We ran r²SCAN+U on FeMn₂O₆Sb in No. 146 and found that its formation energy is -1.87 eV per atom.
When Zr2TiGeO8 in I-4 is calculated with r²SCAN, the formation energy is -3.17 eV per atom.
We ran r²SCAN+rVV10 on Br₅CsSn₂ in No. 46 and found that its formation energy is -1.18 eV per atom.
When B₃CuMo₂ in No. 187 is calculated with r²SCAN, the formation energy is -0.09 eV per atom.
We ran r²SCAN+rVV10 on AgI₄LaO₁₂ in No. 9 and found that its formation energy is -0.91 eV per atom.
We ran r²SCAN on InNa₂Pd₃ in No. 166 and found that its formation energy is -0.37 eV per atom.
We ran r²SCAN on H₂MoNb₂Sn in No. 131 and found that its formation energy is -0.12 eV per atom.
When PdTh in No. 62 is calculated with r²SCAN, the formation energy is -0.77 eV per atom.
We ran r²SCAN on CsB(OH)₄·2H₂O in No. 18 (spin-paired calculation) and found that its formation energy is -1.43 eV per atom.
When BaF₆Ni in No. 148 is calculated with r²SCAN, the formation energy is -2.78 eV per atom.
We ran r²SCAN on MoO₆PbSr₂ in No. 36 and found that its formation energy is -2.44 eV per atom.
When AsBeHSr in No. 156 is calculated with HSE, the formation energy is -0.81 eV per atom.